Relaxed structures from a DFT study of an O vacancy holding one H in amorphous In-Sb oxide (In:Sb = 5:1)

They can include metastable forms and reference structures, such as a clean host or a free molecule. Learned potentials proposed many of the starting structures, and made any amorphous part.

A periodic cell (HIn50O99Sb10, charge +1), relaxed in r2SCAN:
160
Lattice="12.938 0 0 0 12.938 0 0 0 12.938" pbc="T T T"
O 2.956 7.416 0.095
O 0.643 0.496 0.227
Sb 10.899 4.454 0.239
In 4.606 12.052 0.167
O 10.189 9.168 0.39
O 8.39 11.162 0.532
In 11.724 1.396 0.561
In 3.176 5.047 0.598
O 7.255 8.887 0.767
O 1.896 10.836 0.944
In 3.057 9.197 1.149
In 10.731 11.182 1.079
O 3.408 0.54 1.196
O 5.666 2.838 1.214
In 0.057 6.808 1.229
O 2.614 3.122 1.324
O 11.134 6.042 1.325
In 5.762 7.497 1.257
O 12.21 3.431 1.361
O 7.482 6.191 1.469
O 9.472 3.96 1.551
In 7.663 2.952 1.695
O 4.682 5.746 1.837
O 8.078 0.865 1.874
O 5.838 11.766 1.895
O 1.5 5.535 2.011
In 1.609 12.639 2.002
O 1.227 8.273 2.231
In 7.406 10.317 2.327
O 4.554 8.722 2.434
O 10.844 1.235 2.53
In 4.172 2.147 2.478
O 12.36 11.605 2.46
In 0.929 3.515 2.702
O 9.477 11.462 2.946
O 0.967 1.4 3.138
O 8.749 8.789 3.218
In 8.414 6.759 3.342
In 0.469 9.903 3.283
Sb 9.195 0.473 3.434
In 10.419 3.749 3.385
Sb 5.161 5.45 3.646
O 6.714 4.254 3.67
O 1.878 11.364 3.68
In 1.864 6.805 3.774
In 12.293 0.32 3.918
O 8.793 2.428 3.867
O 6.338 6.991 3.881
In 5.672 12.198 3.989
O 4.812 1.155 4.107
O 4.049 3.918 4.053
O 6.389 10.198 4.16
O 12.253 3.497 4.253
O 9.482 5.329 4.313
O 11.752 9.196 4.317
O 3.864 6.74 4.398
O 1.523 4.843 4.536
O 12.364 6.41 4.513
In 9.791 9.918 4.53
O 7.693 12.874 4.527
In 4.996 8.719 4.567
O 10.482 0.344 4.911
O 1.282 8.459 4.942
In 7.369 3.078 5.258
H 8.302 7.163 5.622
O 3.537 10.11 5.649
Sb 12.748 4.817 5.675
In 2.002 11.63 5.71
Sb 12.509 8.001 5.768
In 2.966 4.164 5.899
O 0.005 12.571 5.869
O 2.571 0.651 5.973
O 5.463 12.215 6.098
O 9.873 10.75 6.34
In 4.547 1.114 6.424
In 9.364 5.963 6.496
O 10.714 7.756 6.452
O 0.975 3.559 6.642
O 11.069 4.504 6.596
In 7.433 12.894 6.645
O 6.515 1.915 6.66
In 0.887 1.473 6.779
O 8.453 3.917 6.83
O 5.118 8.439 6.774
O 3.457 5.894 6.93
O 0.397 6.38 6.856
In 10.879 12.545 6.94
O 12.675 9.477 7.073
O 3.946 2.968 7.168
O 9.203 0.848 7.317
In 10.104 2.719 7.429
Sb 3.765 9.666 7.523
O 11.87 1.546 7.593
In 5.263 6.538 7.628
O 7.206 5.971 7.759
O 2.313 11.106 7.799
In 10.603 9.356 7.929
O 2.365 8.45 8.092
In 2.003 6.339 8.295
O 6.983 12.041 8.477
O 8.628 9.185 8.56
O 9.701 6.315 8.7
O 4.37 0.74 8.812
O 1.626 1.386 8.792
In 7.272 4.077 8.78
O 10.594 11.449 8.766
In 0.773 9.745 8.925
In 3.721 2.901 9.227
O 4.995 4.885 9.163
O 4.455 10.323 9.179
O 2.146 4.401 9.341
In 7.995 7.392 9.3
O 9.325 3.385 9.37
O 12.287 3.99 9.373
In 2.673 12.562 9.367
O 5.801 7.605 9.509
In 8.477 11.091 9.464
In 12.73 1.881 9.61
O 11.88 8.928 9.638
In 6.223 0.452 9.836
O 6.354 2.57 9.906
O 0.586 11.674 9.939
In 10.567 5.057 10.003
O 0.75 6.571 9.992
O 11.107 0.967 10.315
O 3.442 6.944 10.335
O 7.147 5.512 10.636
O 8.302 0.136 10.689
Sb 0.727 4.571 10.662
Sb 5.203 6.047 10.732
In 11.299 11.929 10.729
O 1.827 9.284 10.846
In 5.213 9.265 10.842
In 9.326 1.971 10.919
O 7.085 10.194 11.045
O 9.739 10.421 11.072
O 3.78 2.423 11.266
O 0.818 2.746 11.348
Sb 1.857 7.429 11.43
O 8.743 7.856 11.371
O 2.871 12.544 11.483
In 11.438 8.897 11.621
O 12.074 5.197 11.701
O 9.566 5.091 11.896
In 1.3 11.177 11.922
O 5.888 0.341 11.994
In 5.727 2.702 12.012
O 4.814 4.776 12.132
O 1.745 5.445 12.076
O 5.753 7.39 12.081
O 10.792 2.769 12.22
Sb 8.453 9.572 12.317
O 12.202 10.789 12.297
O 0.173 7.843 12.411
In 2.319 1.598 12.452
O 7.835 2.376 12.477
In 7.986 6.237 12.451
O 4.326 10.069 12.539
In 7.93 0.144 12.815
O 10.384 12.869 12.817

A periodic cell (HIn50O99Sb10, charge +1), relaxed in HSE06:
160
Lattice="12.938 0 0 0 12.938 0 0 0 12.938" pbc="T T T"
O 2.901 7.425 0.101
O 0.652 0.502 0.243
Sb 10.932 4.433 0.25
In 4.625 12.055 0.171
O 10.182 9.189 0.364
O 8.38 11.168 0.515
In 11.723 1.374 0.553
In 3.173 5.049 0.608
O 7.254 8.911 0.756
O 1.919 10.846 0.929
In 3.061 9.202 1.129
In 10.722 11.193 1.061
O 3.409 0.539 1.161
O 5.695 2.831 1.212
In 0.088 6.804 1.208
O 2.626 3.129 1.344
O 12.239 3.389 1.322
In 5.77 7.507 1.256
O 11.199 5.989 1.355
O 7.497 6.247 1.485
O 9.493 3.955 1.554
In 7.694 2.933 1.66
O 4.689 5.75 1.84
O 8.097 0.873 1.866
O 5.855 11.776 1.886
O 1.501 5.527 2.011
In 1.628 12.636 1.997
O 1.214 8.271 2.231
In 7.407 10.323 2.321
In 4.181 2.148 2.44
O 4.538 8.701 2.419
O 10.855 1.161 2.51
O 12.331 11.539 2.454
In 0.917 3.493 2.685
O 9.456 11.459 2.925
O 0.946 1.377 3.131
O 8.729 8.803 3.254
In 0.45 9.874 3.296
Sb 9.207 0.473 3.422
In 10.396 3.821 3.405
In 8.371 6.793 3.397
Sb 5.149 5.454 3.646
O 6.699 4.275 3.664
O 1.811 11.369 3.695
In 1.862 6.798 3.761
In 12.299 0.256 3.893
O 8.835 2.43 3.87
O 6.314 6.983 3.932
O 4.692 1.086 4.048
In 5.691 12.204 3.977
O 4.065 3.928 4.086
O 6.339 10.194 4.124
O 12.239 3.55 4.206
O 9.394 5.325 4.347
O 11.748 9.169 4.345
O 3.849 6.739 4.382
O 1.518 4.856 4.538
O 12.324 6.402 4.546
In 9.818 9.957 4.498
O 7.707 12.87 4.503
In 4.977 8.714 4.566
O 10.491 0.288 4.877
O 1.263 8.423 4.934
In 7.455 3.188 5.25
Sb 12.751 4.815 5.661
H 8.315 7.171 5.695
O 3.529 10.11 5.67
In 2.002 11.63 5.719
Sb 12.51 7.979 5.787
In 2.958 4.181 5.905
O 0 12.578 5.866
O 2.56 0.628 6.014
O 5.475 12.276 6.073
In 4.534 1.163 6.321
O 9.931 10.732 6.321
O 6.492 1.974 6.52
In 9.389 5.978 6.545
O 10.754 7.723 6.529
In 7.407 0.043 6.621
O 0.962 3.533 6.592
O 11.077 4.495 6.574
In 0.869 1.461 6.777
O 0.419 6.356 6.845
O 5.079 8.416 6.773
O 8.468 3.946 6.887
In 10.856 12.56 6.918
O 3.481 5.878 6.96
O 12.697 9.447 7.081
O 9.201 0.892 7.248
O 3.901 2.951 7.166
In 10.112 2.738 7.451
Sb 3.745 9.643 7.528
O 11.851 1.549 7.596
In 5.268 6.546 7.671
O 7.201 5.983 7.818
O 2.321 11.09 7.813
In 10.614 9.378 7.919
O 2.36 8.434 8.107
In 2.003 6.323 8.291
O 7.024 12.113 8.463
O 8.646 9.191 8.566
O 10.567 11.472 8.744
O 4.369 0.759 8.848
O 1.574 1.345 8.776
O 9.68 6.276 8.757
In 7.308 4.124 8.853
In 0.773 9.733 8.931
In 3.777 2.915 9.23
O 5.006 4.902 9.203
O 4.483 10.279 9.154
O 2.155 4.386 9.336
In 8.005 7.414 9.315
In 2.667 12.579 9.341
O 9.343 3.372 9.407
O 12.3 3.987 9.385
In 8.466 11.097 9.449
O 5.814 7.598 9.544
In 12.719 1.884 9.603
O 11.869 8.958 9.644
In 6.219 0.468 9.839
O 6.347 2.59 9.899
O 0.573 11.64 9.935
In 10.588 5.04 10.039
O 0.765 6.546 9.99
O 11.137 0.948 10.347
O 3.445 6.94 10.357
O 8.291 0.149 10.694
Sb 0.751 4.553 10.66
O 7.135 5.51 10.709
In 11.32 11.902 10.684
Sb 5.202 6.058 10.766
In 5.219 9.272 10.845
In 9.351 1.939 10.931
O 1.808 9.263 10.853
O 7.087 10.196 11.033
O 9.727 10.434 11.059
O 3.788 2.431 11.273
O 0.838 2.732 11.325
Sb 1.85 7.415 11.421
O 8.707 7.87 11.38
O 2.84 12.548 11.447
In 11.45 8.921 11.623
O 12.102 5.147 11.708
O 9.613 5.131 11.935
In 1.303 11.172 11.91
O 5.89 0.339 11.993
In 5.727 2.709 12.013
O 4.799 4.783 12.145
O 1.76 5.435 12.066
O 5.704 7.413 12.099
O 10.774 2.76 12.236
Sb 8.449 9.59 12.305
O 12.205 10.801 12.284
In 2.321 1.572 12.42
O 0.15 7.808 12.382
O 7.832 2.373 12.465
In 8.021 6.25 12.481
O 4.323 10.092 12.524
In 7.928 0.144 12.81
O 10.375 12.868 12.816
